Simulation summary

Formula  Symmetry  System  Functional  Remark  Nitrogen-14 hyperfine interaction tensor eigenvalue closest to zero [MHz]  Intermediate-magnitude principal value of the ¹⁴N hyperfine tensor [MHz]  Principal ¹⁴N hyperfine coupling constant of largest magnitude [MHz]  Core contribution to A_iso(¹⁴N) [MHz]
aluminum nitride  -  Al-site Ga complexed with Al-site Li, charge +1, spin 3/2, about Cs symmetry, nucleus: N with 2 Al at 1.89 Å, 1 Ga at 1.96 Å and 1 Li at 2.08 Å, 3.48 Å from the atom with the most spin  HSE  -  -4.25  -4.32  28.7  -11.1
h-boron nitride  P63/mmc  antisite B on the N sublattice, at the measured lattice, charge +1, spin 1/2, about C1 symmetry, nucleus: N with 3 B at 1.44 to 1.47 Å, 2.56 Å from the atom with the most spin  HSE  the state is in doubt  10.8  11.1  21.6  -2.95
monoclinic hafnium oxide  -  O-site N complexed with Hf-site Y, charge +3, spin 1/2, on the O site with 3 Hf at a mean 2.08 Å, about C1 symmetry, nucleus: N with 2 O at 1.34 to 1.36 Å, 2 Hf at 2.47 to 2.58 Å and 1 Y at 2.95 Å, part of the defect and with the most spin  HSE  -  0.90  2.56  125  -40.8
wurtzite GaN  P63mc  Os on Ga's site, charge +2, spin 1/2, about Cs symmetry, nucleus: N with 1 Os at 1.96 Å and 3 Ga at 2.01 to 2.03 Å, 1.96 Å from the atom with the most spin  HSE  -  -2.82  -4.07  7.47  -2.51
beta-Si3N4  P63/m  Mg on Si's site next to Ti on Si's site, charge -1, spin 1/2, about C1 symmetry, nucleus: N with 3 Si at 1.73 to 1.77 Å, 2.85 Å from the atom with the most spin  HSE  -  1.08  1.09  15.2  -4.54
θ-alumina  C2/m  Al-site Mg complexed with O-site N, charge +1, spin 1/2, on the O site with 3 Al at a mean 1.83 Å and the Al site with 6 O at a mean 1.93 Å, about C1 symmetry, nucleus: N with 1 O at 1.38 Å and 2 Al at 1.91 to 2.10 Å, part of the defect and with the most spin  HSE  -  -6.60  -8.23  106  -37.2